Calculated properties

Compound, Space group, Functional, Result
C6H6N4, P21/c, r2SCAN+rVV10, average Bader volume per C atom 9.6 Å3; average Bader volume per H atom 5.5 Å3; average Bader volume per N atom 14.6 Å3
ordered Ta0.5Nb0.5W2Mo, P-4m2, r2SCAN meta-GGA, average Bader volume per Ta atom 14.3 Å3; average Bader volume per Nb atom 13.7 Å3; average Bader volume per W atom 17.5 Å3; average Bader volume per Mo atom 15.9 Å3
CaCuAuGa2, I-4m2, r2SCAN meta-GGA, average Bader volume per Ca atom 14.3 Å3; average Bader volume per Cu atom 17.0 Å3; average Bader volume per Au atom 25.6 Å3; average Bader volume per Ga atom 19.0 Å3
SrCaAgTe3, Cmcm, r2SCAN+rVV10, average Bader volume per Ag atom 22.7 Å3; average Bader volume per Sr atom 20.6 Å3; average Bader volume per Ca atom 14.4 Å3; average Bader volume per Te atom 42.6 Å3
La5Pt2, C2/c, r2SCAN meta-GGA, average Bader volume per La atom 30.2 Å3; average Bader volume per Pt atom 35.3 Å3
ordered Ba1.5Ca0.5TcN3, P-3m1, r2SCAN meta-GGA, average Bader volume per Ba atom 26.8 Å3; average Bader volume per Ca atom 12.0 Å3; average Bader volume per Tc atom 21.7 Å3; average Bader volume per N atom 18.2 Å3
Sr6YFe(BO3)6, R-3, r2SCAN+U, average Bader volume per Sr atom 16.3 Å3; average Bader volume per Y atom 12.3 Å3; average Bader volume per Fe atom 7.6 Å3; average Bader volume per B atom 1.5 Å3; average Bader volume per O atom 14.9 Å3
LaScIn6, P4/mmm, r2SCAN meta-GGA, average Bader volume per La atom 23.4 Å3; average Bader volume per Sc atom 13.7 Å3; average Bader volume per In atom 27.0 Å3
Cs2DyCl5, Pnma, r2SCAN+rVV10, average Bader volume per Cs atom 38.2 Å3; average Bader volume per Dy atom 14.9 Å3; average Bader volume per Cl atom 33.6 Å3
Sc4C2F, R-3m, r2SCAN meta-GGA, average Bader volume per Sc atom 13.4 Å3; average Bader volume per C atom 18.0 Å3; average Bader volume per F atom 13.9 Å3
V2Pd9Sn, P4/mmm, r2SCAN meta-GGA, average Bader volume per V atom 10.2 Å3; average Bader volume per Pd atom 16.1 Å3; average Bader volume per Sn atom 15.3 Å3
La3Te2S, C2/m, r2SCAN+rVV10, average Bader volume per La atom 24.3 Å3; average Bader volume per Te atom 41.4 Å3; average Bader volume per S atom 29.3 Å3
KAmGeS4, P21, r2SCAN+rVV10, average Bader volume per K atom 21.6 Å3; average Bader volume per Am atom 20.1 Å3; average Bader volume per Ge atom 12.1 Å3; average Bader volume per S atom 31.2 Å3
Cu7GaSi2, I4/mmm, r2SCAN meta-GGA, average Bader volume per Cu atom 12.8 Å3; average Bader volume per Ga atom 13.6 Å3; average Bader volume per Si atom 13.8 Å3
Mg3O(OH)4, P-3m1, r2SCAN+rVV10, average Bader volume per Mg atom 4.6 Å3; average Bader volume per O atom 15.1 Å3; average Bader volume per H atom 2.1 Å3
Y2RuIn3, P63/mmc, r2SCAN meta-GGA, average Bader volume per Y atom 17.6 Å3; average Bader volume per Ru atom 25.8 Å3; average Bader volume per In atom 24.6 Å3